First-principles data

| formula | symmetry | method | result |
|---|---|---|---|
| Sr2Pd6Sb3 | P-62m | r2SCAN meta-GGA | formation enthalpy -0.70 eV atom⁻¹ |
| rhombohedral Tl2HfI6 | R-3 | r2SCAN+rVV10 | mean atomic volume 39.9 A^3/atom |